First-principles data

At the r2SCAN+U shifted to the HSE06 gap level, La5NiRe3O16 (space group P-1, #2) shows a long-wavelength refractive index of 2.41, an optical permittivity ε_opt of 5.79, a n at 589 nm of 2.63, a long-wavelength birefringence of 0.247, a birefringence Δn at 589 nm of 0.920 and a photon energy hν at the 1 per micron onset of direct absorption of 1.61 eV. At the r2SCAN+U level, Bi2FeGaO6 (space group P2_1/c, #14) shows a hole effective mass perpendicular to the ab plane of 1.2 m0, a b-axis hole mass mh,b of 2.2 m0 and an effective mass of holes in the a direction of 4.5 m0.